Computed values

Compound, Space group, Case, Theory, Remark, Result
interfacial diffusion of Zn at the Rh(111)/α-Al2O3(0001) coincidence interface with Al termination, -, "matched at 3:1 surface cells, rotated by 30°, Al2O3 strained by -2.2% and -2.2%", GGA-PBEsol, the same calculation in r2SCAN missed its lab check; an idealized interface; the cell's two interfaces act on each other across the thin layer, Zn–V pair migration energy along [-101] (Rh sites) 1.74 eV; Zn–V pair migration energy along [1-21] (Rh sites) 1.74 eV
wurtzite AlN, -, "sodium-on-aluminum substitution (Na_Al), net spin 2 μB at charge 0 and 1 μB at charge -1, in a metastable form at charge -1", HSE, -, (0/-1) charge transition level above the VBM 1.38 eV; (0/-1) charge transition level below the CBM 4.21 eV
gas-phase dissociative ionization e⁻ + GaMe3(thf) → GaMe3 + THF⁺ + 2 e⁻, -, thf: tetrahydrofuran, r²SCAN-D4//ωB97X-D3(BJ), not checked against measurements, thermochemical threshold at 0 K 9.55 eV
cubic MgZn3Se4, P-43m, "nickel-on-magnesium substitution (Ni_Mg), an ordered alloy", HSE, this method missed its lab check on levels, 300 K emission peak width (FWHM) for capture of a VBM hole by the -1 charge state 0.27 eV
hexagonal Ti3SiC2, P6_3/mmc, "vacancy-mediated migration of scandium, on Si's site, paired with a vacancy of Si", r²SCAN, this method missed its lab check; diffusion in real samples may be far faster, activation energy for diffusion including the vacancy formation energy relative to bulk silicon 3.14 eV
"bare TiN(111), ending in Ti", -, "O atom (bonded to 3 Ti of the surface; one of 4 alike) of reacted RuO4 (split into Ru (on Ti) and 4 × O (on Ti)), coverage 1.08 per nm²", r²SCAN ΔSCF on r²SCAN+rVV10 geometries, "its lab check passed, but had no case like this; other products may be lower", "O 1s binding energy (referenced to the Fermi level, calibrated to one measured line) 530.18 eV"
solid Fe(C9H12Br)2 (C9H12Br has SMILES CC(C)(C)[c-]1ccc(Br)c1), -, "molecular crystal, space group P21/c, 4 formula units per primitive cell", PBE0-D4//rev-vdW-DF2, the same calculation in rev-vdW-DF2 missed its lab check on differences between like compounds, electronic energy change on sublimation (no vibrational terms) 101.8 kJ mol⁻¹; Δ_subH at 298 K (approximated by static Δ_subE − 2RT) 96.8 kJ mol⁻¹; D4 term of the sublimation energy excluding zero-point and thermal effects 117.5 kJ mol⁻¹
Ge(001)-(2×1):H, -, "reaction H* + H* → H2(g) (recombinative desorption) at neighbouring atoms of two dimers in one row (Ge-H and Sn-H), 2.56 nm² cell", HSE06-D3(BJ)//r²SCAN+rVV10, r2SCAN+rVV10 missed its lab check on barriers, forward activation energy 1.47 eV; reverse reaction barrier relative to the adsorbed product state 0.32 eV
NbC, Fm-3m, "Ga migration by the vacancy mechanism, on C's site, paired with a vacancy of C", RPBE on r²SCAN geometries, the same calculation in r2SCAN missed its lab check; the ideal crystal is unstable in this method, activation energy of diffusion at a fixed vacancy concentration 2.60 eV
clean (001)-oriented monoclinic HfO2 surface, -, "surface O atom (bonded to 2 Hf, and to Hf of the adsorbate; 0.1 Å above the adsorbate-free surface's top heavy atom) beside intact adsorbed HfCl4, coverage 0.95 per nm²", PBEsol ΔSCF on r²SCAN+rVV10 geometries, "its lab check passed, but had no case like this; the surface is metastable, as it has a lower form; partly dissociated, with a bond stretched by over 18%; a bond of the surface opens", "O 1s BE (vs. E_vac of the adsorbate-free surface, one-point calibration to experiment) 535.72 eV; O 1s CLS relative to the substrate component -0.46 eV"
reaction of PtF6 with CH3OH to form Pt(CH3O)F5 and HF in the gas phase, -, -, transition-state theory with Eckart tunneling on ωB97M-V//ωB97X-D3(BJ), "this method missed its lab check on rates; in ωB97M-V at 300 °C it's limited by collisions, so only an upper bound; overstated, as the saddle lies below the reactants; strong spin-orbit coupling is left out", decadic logarithm of the fraction of reactive collisions in the infinite-pressure limit at 100 °C 0.0; decadic logarithm of the fraction of reactive collisions in the infinite-pressure limit at 200 °C 0.0; decadic logarithm of the fraction of reactive collisions in the infinite-pressure limit at 300 °C 0.0; decadic logarithm of the fraction of reactive collisions in the infinite-pressure limit at 400 °C 0.0
"ScF3(100), fivefold site", -, "ligand transfer F* + Sn(acac)2 → acac* + SnF(acac), which hands acac to a top Sc atom (originally bonded to 5 F), 1.62 nm² cell", r²SCAN+rVV10, the saddle covers only a later part of the step, "ZPE(TS) − ZPE(IS), with IS the start of the reaction path 0.00 eV; zero-point correction to the apparent activation barrier, measured from the separated reactants 0.00 eV"
SiH3CH3 adsorbed on Si-terminated Mo3Si(110) precovered with 3.7 N(CH3)2 per nm², -, 1.35 nm² cell, r²SCAN+rVV10//rev-vdW-DF2, "the same calculation in rev-vdW-DF2 missed its lab check on clean surfaces; the layer rearranges into a higher form than its reference, and a lower one may exist; the search may have missed a lower arrangement of the layer", energy of adsorption (negative = exothermic) -1.25 eV; ΔE_ads relative to the clean surface (positive = weaker adsorption) 0.29 eV
"HBr-treated Al2O3(1-102) (alpha phase, bare before treatment, 4.1 molecules adsorbed per nm²)", -, "removal of one surface atom as AlBr3(g), 1.22 nm² cell", r²SCAN+rVV10, not checked against measurements; an upper bound, "energy of removal at the most favourable site found, using surface ligands where any are needed 6.46 eV"
supported Ti_4 on the bare CoSi2(111) surface terminated by the Si-Co-Si trilayer, -, "lowest form found, unreacted with the surface", r²SCAN+rVV10, this method missed its lab check; the flat form isn't level, Eb/n relative to isolated adatoms (positive = attractive) -1.04 eV; ΔE per atom relative to bulk metal -0.56 eV; mean adsorption energy per atom relative to free atoms (positive = exothermic) 5.44 eV; reaction energy for dissociation into adsorbed fragments of 2 and 2 atoms 0.02 eV
a 4-atom Zn cluster on β-Si3N4(10-10) with 4.5 NH2 and 4.5 NH per nm², -, lowest flat-lying form, r²SCAN+rVV10, -, shortest intracluster Zn–Zn distance 2.50 Å; minimum distance to surface N atoms 2.17 Å; overall charge state of the cluster from Bader charge analysis 0.01 e; Hirshfeld net spin population N↑ − N↓ of the cluster 0.0 μB; cluster–substrate binding energy excluding the relaxation of the detached cluster (positive = bound) 1.46 eV